Calculated properties

## Zn(OH)⁺ formation from gas-phase ZnCl(OH) (e⁻ + ZnCl(OH) → Zn(OH)⁺ + Cl + 2e⁻)
CCSD(T)//ωB97X-D3(BJ) results
remark: not checked against measurements
thermochemical threshold energy at 0 K: 13.16 eV

## dissociative (e,2e) ionization of gas-phase Ni(PF3) to Ni⁺ and neutral PF3
r2SCAN-D4//ωB97X-D3(BJ) results
remark: not checked against measurements
thermochemical threshold energy at 0 K: 9.92 eV